DFT results

We ran PBEsol on neutral antisite germanium on the silicon sublattice (site 3 of 7) in ordered Ge₀.₁₂₅Si₀.₈₇₅ (space group #1) (32-atom cell, Ge-rich) and found that its energy of formation is 0.05 eV. We ran PBEsol on the neutral lanthanum vacancy in LaH₂F (space group #191) (32-atom cell, from the pure elements) and found that its energy of formation is 10.87 eV.